Simulation summary

We ran r²SCAN on Cu8Si25 (R-3m) (no spin) and found that its volume per atom is 18 Å³/atom.
When CuMgAuO2 (P4/mmm) is calculated with r²SCAN, the maximum on-site magnetic moment is 0.28 μ_B, the spontaneous magnetization is 0.00 T, the magnitude of the spin polarisation P at the Fermi energy is 0.00 % and the energy of the lowest non-ferromagnetic order relative to the ferromagnetic state is -12 meV per magnetic atom.
We ran PBEsol on LiFe3PdGa3Al2 (P4/nmm) (remark: the magnetic order is undecided) and found that its net magnetization is 0.1 μ_B/atom.
We ran r²SCAN on the (31-1) surface of V3PdAu2 (C2/m) and found that its surface energy per unit area is 1.6 J m-2.